a free-standing (101) film of 3 cation layers cut from polar orthorhombic (Pca21) Hf0.5Zr0.5O2, polar axis c, Hf and Zr in alternate planes, bare, faces named by its polarization as cut
functional: r2SCAN+rVV10
remark: not checked against measurements; the film left that phase as it relaxed, and what it became depends on the search
surface excess stress per side of the slab, parallel to the 5.04 Å cell axis (negative if compressive): -1.02 N/m
excess stress per surface transverse to the 5.04 Å cell edge (positive values tensile): 2.73 N/m
magnitude of the excess stress σxy per face (x along the 5.04 Å cell edge): 0.25 N/m

substrate-free HfO2 film 4 cation layers thick, cut parallel to the (001) plane of the tetragonal P42/nmc crystal, Miller indices referred to a 3.6 × 3.6 × 5.2 Å cell, 2 H2O adsorbed per 25 Å² surface cell on each side
functional: r2SCAN+rVV10
remark: not checked against measurements; the film left that phase as it relaxed, and what it became depends on the search
surface excess stress per side of the slab, parallel to the 5.04 Å cell axis (negative if compressive): -0.82 N/m
excess stress per surface transverse to the 5.04 Å cell edge (positive values tensile): 1.64 N/m
magnitude of the excess stress σxy per face (x along the 5.04 Å cell edge): 1.34 N/m